Simulation summary

Si, Ge substitutional next to C in an interstitial position, charge -1, spin 1/2, about Cs symmetry, nucleus: Si with 1 C at 1.76 Å and 2 Si at 2.28 Å, with the most spin by PBEsol on HSE06 geometries => spin density integrated over the atom's Voronoi cell 0.272 electrons
4H-SiC, H in an interstitial position next to O in an interstitial position, 4H polytype, charge 0, spin 1/2, about C1 symmetry, nucleus: Si with 4 C at 1.87 to 1.90 Å, 2.75 Å from the atom with the most spin by DD-PBE0 on HSE06 geometries (remark: this charge is never the stable one) => spin density integrated over the atom's Voronoi cell 0.059 electrons
InP, In vacancy, charge -1, spin 1, about C2v symmetry, nucleus: P with 3 In at 2.52 to 2.53 Å, 3.99 Å from the atom with the most spin, mean of 2 alike by HSE06 (remark: a lower, rearranged state exists; the ground state is unsure) => spin density integrated over the atom's Voronoi cell 0.049 electrons, net s-electron spin within the atom's projector augmented-wave sphere 0.006 electrons, Np↑ − Np↓ in the atom's PAW sphere 0.025 electrons
m-HfO2, O vacancy, charge -1, spin 1/2, on the O site with 4 Hf at a mean 2.20 Å, about C1 symmetry, nucleus: Hf with 6 O at 2.02 to 2.29 Å, 3.27 Å from the atom with the most spin by PBEsol on HSE06 geometries => spin density integrated over the atom's Voronoi cell 0.107 electrons
zinc-blende GaP (F-43m), vacancy of P, charge -2, spin 1/2, about C2 symmetry, nucleus: Ga with 4 P at 2.37 to 2.39 Å, 4.26 Å from the atom with the most spin, mean of 2 alike by DD-PBE0 on HSE06 geometries (remark: this charge is never the stable one) => spin density integrated over the atom's Voronoi cell 0.028 electrons
beta-Si3N4 (P63/m), interstitial Ta, charge +1, spin 1, about S6 symmetry, nucleus: Si with 4 N at 1.72 to 1.76 Å, 3.48 Å from the atom with the most spin, mean of 6 alike by HSE06 => spin density integrated over the atom's Voronoi cell 0.005 electrons, net s-electron spin within the atom's projector augmented-wave sphere 0.001 electrons, Np↑ − Np↓ in the atom's PAW sphere 0.001 electrons
orthorhombic Si2N2O (No. 36), C at the N position next to an O vacancy, charge 0, spin 1/2, about C1 symmetry, nucleus: C with 3 Si at 1.81 to 1.84 Å, part of the defect and with the most spin by r2SCAN on HSE06 geometries => spin density integrated over the atom's Voronoi cell 0.770 electrons
low quartz (SiO2), Os at the Si position, charge +1, spin 1/2, about C2 symmetry, nucleus: Si with 4 O at 1.59 to 1.67 Å, 3.18 Å from the atom with the most spin, mean of 2 alike by HSE06 => spin density integrated over the atom's Voronoi cell 0.003 electrons, Nd↑ − Nd↓ in the atom's PAW sphere 0.001 electrons